Computed values

a-InGaZnO4 at a low density of 5.53 g/cm³, Zn atom (bonded to 5 O at 1.95 to 2.30 Å), defect-free quenched configuration #7 by DFT (r2SCAN) (remark: such values missed their lab check; a learned potential made the glass) -> ⁶⁷Zn quadrupole coupling constant (C_Q) 24.7 MHz, EFG asymmetry parameter η 0.29